monolayer GaS on a polar monolayer of CuGaP2Se6 (√3×√3 on 1×1 cells, rotated by 30°, the polar layer strained to fit, the polar layer's dipole towards GaS, which lies on its side with the Cu) was studied in rev-vdW-DF2 (remark: not checked against measurements), where its calculated energy band gap equals 0.88 eV.

Within HSE06 on r2SCAN+rVV10 geometries, Nd-doped polar orthorhombic HfO2 (Pca2₁) with Nd on 6.25% of cation sites and charge-compensating vacancies on 1.56% of O sites ((111) thin film, -2% epitaxial strain, one Hf30Nd2O63 SQS supercell, lowest unconstrained path found for ferroelectric switching of 32 f.u.) (remark: 4f levels left out) is found to have a calculated energy band gap (at the transition state) of 5.01 eV.

Within DFT (r2SCAN), layered h-ZnO (constrained flat) with 4.17 cat.% Na and charge-compensating oxygen vacancies (2.08% of O sites) (zero pressure, one Zn46Na2O47 SQS) (remark: the same calculation in HSE06 missed its lab check) is found to have a calculated energy band gap (counting any defect levels) of 1.28 eV.

wurtzite AlN with Hf on 6.25% of the cation sites and compensating vacancies on 2.08% of the cation sites ((0001) film at -1% biaxial strain, one quasi-random Al44Hf3N48 cell, uniform polarization reversal through the layered hexagonal structure) was studied in HSE06 on r2SCAN+rVV10 geometries, where its calculated energy band gap (at the transition state) equals 3.91 eV.

antipolar orthorhombic (Pbca) ZrO2 with Ba on 3.12% of the cation sites and W on 3.12% of the cation sites (stress-free, one quasi-random Zr30BaWO64 cell) was studied in r2SCAN+rVV10 (remark: not checked against measurements), where its calculated energy band gap (counting any defect levels) equals 2.56 eV.

Within HSE06 on r2SCAN+rVV10 geometries, ZrO2 (polar orthorhombic, No. 29) doped with Sc on 6.25% of cation sites and H on 3.12% of anion sites (zero stress, single Zr30Sc2O62H2 SQS, homogeneous polarization switching via Pbcm, O ions crossing the cation planes) is found to have a calculated energy band gap (at the transition state) of 5.56 eV.

a bilayer of HfSSe (S-Hf-Se from the bottom) on GaSe in AbbA BaC stacking (sites lettered from the bottom, anions in capitals, strained to a common lattice) was studied in HSE06 on r2SCAN+rVV10 geometries (remark: not checked against measurements), where its calculated energy band gap equals 1.51 eV.

Within rev-vdW-DF2 with spin-orbit coupling, a bilayer of ZrSSe (Se-Zr-S from the bottom) on HfSe2 in AbC BaC stacking (atomic planes listed from the bottom, A/B/C for anions, layers strained to share one in-plane unit cell) (remark: not checked against measurements) is found to have a calculated energy band gap of 0.20 eV.

Within rev-vdW-DF2 with spin-orbit coupling, monolayer HfS2 on a polar monolayer of CuInP2Se6 (√3×√3 on 1×1 cells, rotated by 30°, the polar layer strained to fit, the polar layer's dipole away from HfS2, which lies on its side without the Cu) (remark: not checked against measurements) is found to have a calculated energy band gap of 0.32 eV.

perovskite BaZrO3 with 1 Cd for Ba in 8 formula units (stress-free, space group Pm) was studied in r2SCAN+rVV10 (remark: not checked against measurements), where its calculated energy band gap equals 3.57 eV.

zinc blende Al0.75Sc0.25N with Ca on 4.17% of the cation sites and O on 4.17% of the anion sites (stress-free, one quasi-random Al34Sc12Ca2N46O2 cell) was studied in HSE06 on r2SCAN+rVV10 geometries (remark: this method missed its lab check), where its calculated energy band gap (counting any defect levels) equals 3.68 eV.

wurtzite Al0.67Sc0.33N co-doped with Zn (8.33% of cation sites) and Hf (8.33% of cation sites) (zero pressure, single Al24Sc16Hf4Zn4N48 SQS realization, uniform (no nucleation or domain walls) switching through the layered hexagonal structure) was studied in HSE06 on r2SCAN+rVV10 geometries, where its calculated energy band gap (at the transition state) equals 2.26 eV.